Computed values

crystal  symmetry  method  remark  near-Fermi-level density of states (DOS, window half-width ≈ 0.2 eV) [states/eV per atom]
Ag$_{3}$Al$_{5}$  P$\bar{6}$m2  PBEsol  doubtful  0.338